First-principles data

Within RPBE//rev-vdW-DF2, the reaction Rh(hfac)(CO)2* + O* → Rh(CO)2* + CF3C(O)2CHC(CF3)O* on Rh(211) precovered with 5.6 O per nm² (1.78 nm² cell, hfac: hexafluoroacetylacetonate) (remark: the layer rearranges into a higher form than its reference, and a lower one may exist; the barrier may be too low, as DFT didn't follow the whole path; DFT didn't follow the whole path) is found to have an activation barrier from the separately adsorbed reactants of 1.83 eV.
the reaction of adsorbed cyclo[CCCH<sub>2</sub>CH<sub>2</sub>CCH(O)CH<sub>2</sub>CH<sub>2</sub>] with adsorbed O to adsorbed cyclo[CCCH<sub>2</sub>CH<sub>2</sub>CH(O)CCH<sub>2</sub>CH] and OH on Ir(100) was studied in rev-vdW-DF2 (remark: this method missed its lab check), where its activation barrier from the separately adsorbed reactants equals 1.66 eV.
ZrCpCl3* + Al(CH<sub>3</sub>)<sub>2</sub>Cl* → ZrCpCl2* + Al(CH<sub>3</sub>)<sub>2</sub>Cl<sub>2</sub>* on Al-terminated D0_23-ZrAl<sub>3</sub>(110) was studied in rev-vdW-DF2 (remark: this method missed its lab check; further bonds break past the saddle), where its activation barrier from the separately adsorbed reactants equals 0.90 eV.
the reaction Ru(acac)2(CO)2* + O* → Ru(acac)(CO)2* + CH3C(O)2CHC(CH3)O* on Ru(0001) precovered with 5.0 O per nm² (1.59 nm² cell, acac: acetylacetonate) was studied in r²SCAN+rVV10//rev-vdW-DF2 (remark: the same calculation in rev-vdW-DF2 missed its lab check on clean surfaces' barriers; a lower path, on which other bonds change too, may exist; only an estimate, as no saddle converged), where its activation barrier from the separately adsorbed reactants equals 1.48 eV.